Within vdW-DF, Cd3Zn2Te4Se in Cm (at 3 GPa) is found to have a calculated minimum direct band gap of 0.960 eV.